Calculations on an N atom (in C6H16HfN2; bonded to 2 C and Hf) of the adsorbed product of the step O-H* + O-Hf(NEtMe)3* → (O)2Hf(NEtMe)2* + HNEtMe (earlier: Hf(NEtMe)4 binds at O-H and loses NEtMe as HNEtMe) on hydroxylated monoclinic HfO2(-111) surface (2.3 terminal OH/nm², 2.3 bridging OH/nm²) (areal coverage of 0.76 per square nanometer) with HSE06 ΔSCF on r2SCAN+rVV10 geometries (remark: not checked against measurements; the product may have lower forms) yield a binding-energy offset of the N 1s photoemission line from that of N bonded to one Hf and 2 C in Hf(NMeEt)4 gas of -0.14 eV. With HSE06, we obtain for substitutional defect O_Se in an unsupported 1T-ZrSe2 sheet one monolayer thick (remark: a lower bound, as the guest's own compounds aren't counted; not checked against measurements) an E_form of the neutral defect, Zr-rich, O reference: O2 gas of -4.86 eV and an E_form of the neutral defect, Se-rich, O reference: O2 gas of -2.51 eV. Calculations on a Zn atom (bonded to 4 O; 2.52 Å from the defect) at interstitial H (charge +1; as a hydroxyl; nearest metals Zn at 2.5 Å, In at 2.5 Å, Zn at 2.8 Å, In at 2.8 Å and Zn at 2.8 Å) in amorphous phase of In-Ga-Zn-O with 1:3:6 cation stoichiometry with r²SCAN (remark: not checked against measurements; a learned potential made the glass; without the cell's charged background, about 0.2 eV higher per unit of positive charge; with the core hole its sign may differ) yield a ΔEB(Zn 1s, initial state) with respect to the pristine-film Zn average of 0.18 eV and an initial-state chemical shift of the Zn 1s XPS binding energy from the same atom's defect-free value of 0.16 eV. With PBE0-D3(BJ)//ωB97X-D3(BJ), we obtain for the reaction PbH(g) → Pb(g) + H(g) (remark: not checked against measurements; an atom's spin-orbit lowering may be too small) a dissociation energy at 0 K of 1.90 eV. Calculations on a regular Al-O bond near the interface of amorphous Al2O3 on bixbyite In2O3(001) (2.0 Å into the amorphous Al2O3 from interface 2, total charge 0, reaction: Al-O + H2 → Al-H + H-O) with r2SCAN+rVV10 (remark: one path at one site in one model; may include a change elsewhere in the stack; an end point may not be fully relaxed; not checked against measurements) yield a ΔETS vs. neutral site + H2(g) of 2.32 eV and a final-state energy, EFS, with the bare neutral site and H2 in the gas phase as the energy zero of 1.76 eV. Calculations on F2 on clean Cu2O(111) (coverage 0.81 per nm², reacted: split into 2 × F (on Cu), 1 F-F bond opened) with r2SCAN+rVV10 (remark: the gap nearly closes, so it's sensitive to the cell and method; distant slab atoms move, so it may depend on the cell's size; the surface is metastable, as it has a lower form) yield a Bader net charge of the original adsorbate of -1.40 e, an adsorbate-induced shift of the vacuum level of 0.71 eV and an absolute Hirshfeld spin moment of the adsorbate of 0.08 μB. Calculations on the reaction PhSH → SPh* + H* (by S-H scission, opening one of the surface's Si-N bonds; PhSH = benzenethiol) on amorphous Si3N4 with surface densities of 4.3 NH2 and 4.3 NH per nm² (surface cell area 1.16 nm², p = 10 Pa) with transition-state theory on rev-vdW-DF2//r2SCAN+rVV10 (remark: this method missed its lab check on sticking probabilities; a lower path may exist; its edge-sharing tetrahedra may be unusually reactive; one patch of a glass that a learned potential made; the product can fall back, so it assumes a further step that takes 1 s; the slab has a lower form; with estimated vibrations) yield a base-10 logarithm of the per-site net rate in s⁻¹ at 150 °C, assuming no competing reactions of -7.8, a base-10 logarithm of the per-site net rate in s⁻¹ at 250 °C, assuming no competing reactions of -9.0, a base-10 logarithm of the per-site net rate in s⁻¹ at 350 °C, assuming no competing reactions of -9.8 and a base-10 logarithm of the per-site net rate in s⁻¹ at 450 °C, assuming no competing reactions of -10.4. With r2SCAN+rVV10, we obtain for a •N=Si2 center near the Si3N4 interface with polar GaN surfaces (2.4 Å into the amorphous Si3N4 from interface 2, the N face, (000-1), of GaN against Si3N4, total charge 0, reaction: N-H + H′2 → N-H′ + HH′) (remark: one path at one site in one model; an end point may not be fully relaxed; the path dips below its start; not checked against measurements) an IS energy vs. isolated neutral passivated site + H2(g) of 0.26 eV. With RPBE ΔSCF on r2SCAN+rVV10 geometries, we obtain for a surface Mo atom (bonded to O and 10 Mo, and to I of the adsorbate; 1.1 Å below the adsorbate-free surface's top heavy atom; one of 4 alike) beside reacted SiH2I2 (split into SiH2 (on O) and 2 × I (on Mo)) on Mo(110), with half a layer of O in threefold hollows (2×1) (coverage 0.89 per nm²) (remark: its lab check passed, but had no case like this; other products may be lower) a Mo 3d5/2 BE (vs. EF, one-point calibration to experiment) of 228.04 eV and a Mo 3d5/2 CLS relative to the substrate component of 0.14 eV. Calculations on gaseous POBr2 (name: dibromooxophosphorus) with ωB97X-D3(BJ) yield a harmonic frequency 1 of 6 (lowest to highest) of 122 cm-1, a harmonic frequency 2 of 6 (lowest to highest) of 235 cm-1, a harmonic frequency 3 of 6 (lowest to highest) of 277 cm-1, a harmonic frequency 4 of 6 (lowest to highest) of 394 cm-1, a harmonic frequency 5 of 6 (lowest to highest) of 471 cm-1 and a harmonic frequency 6 of 6 (lowest to highest) of 1271 cm-1. With HSE06 ΔSCF on r2SCAN geometries, we obtain for a Zn atom (neighbours O at 1.95, 1.96 and 2.03 Å; H at 1.70 Å; nearest metal Zn at 2.68 Å; 1.7 Å from the defect) at interstitial H (charge -1; as H on metal; nearest metals Zn at 1.7 Å, In at 1.9 Å, Zn at 2.5 Å, In at 2.9 Å and Zn at 3.2 Å) in amorphous phase of In-Ga-Zn-O with 1:1:4 cation stoichiometry (remark: not checked against measurements; a learned potential made the glass; usually not the lowest form at this charge; without the cell's charged background, about 0.2 eV higher per unit of positive charge) a Zn 2p core-level binding energy shift relative to the Zn average in the defect-free film of 0.49 eV. With harmonic transition-state theory on RPBE//rev-vdW-DF2, we obtain for loss of a C atom from CHC* to the Al/Ni-terminated NiAl(110) surface, leaving CH* + C* (remark: the saddle has no imaginary mode on a rigid slab) a lg(k_fwd/s⁻¹) at 200 °C of -2.8, a lg(k_fwd/s⁻¹) at 300 °C of -0.1, a lg(k_fwd/s⁻¹) at 400 °C of 1.8 and a common logarithm of the rate constant of the back reaction in s⁻¹ per site, at 300 °C and unit coverages of 2.8. Calculations on the reaction O-[C4H12NSi]* + MoCl5 → O-MoCl4* + [C4H12NSi]Cl at a full inhibitor layer of bis(dimethylamino)dimethylsilane (bound by SiMe2(NMe2)2 + H* → SiC4H12N* + C2H7N; 2.1 per nm²), less one molecule per cell, on amorphous SiO2 with 4.1 OH per nm² (1.45 nm² cell, gas at 10 Pa) with transition-state theory on r2SCAN+rVV10 (remark: not checked against measurements; one patch of a glass that a learned potential made; the reference layer relaxed to a lower form; the slab has a lower form; with estimated vibrations) yield a log10(A / s⁻¹) for the reaction from the adsorbed state at 400 °C of 13.2 and a log10 of the forward rate constant from the adsorbed state (s⁻¹) at 400 °C of -3.9. Calculations on a Ga atom (bonded to 5 O at 1.87 to 2.06 Å) in am-Ga2O3 (melt-quench model no. 2, without defects) with LAK on r2SCAN geometries (remark: such values missed their lab check; a learned potential made the glass) yield a ⁷¹Ga quadrupole coupling C_Q (eQV_zz/h) of 10.0 MHz. Calculations on GeCl4 over Ir(111) partly covered by a (2×2) O adlayer of one-quarter monolayer in fcc threefold hollows (non-dissociative adsorption, θ = 0.98 nm⁻²) with rev-vdW-DF2 (remark: at best metastable, as a reacted form is lower in r2SCAN+rVV10) yield a minimum Cl-Ir distance between adsorbate Cl and surface Ir of 2.39 Å. Calculations on CH2CHCHCH2 adsorbed on the Ru (10-11) facet with detailed balance with unit sticking on RPBE//rev-vdW-DF2 (remark: the same calculation in rev-vdW-DF2 missed its lab check on binding energies) yield a log10 of the desorption rate constant in s⁻¹ at 200 °C of 4.4, a log10 of the desorption rate constant in s⁻¹ at 300 °C of 6.8 and a log10 of the desorption rate constant in s⁻¹ at 400 °C of 8.5.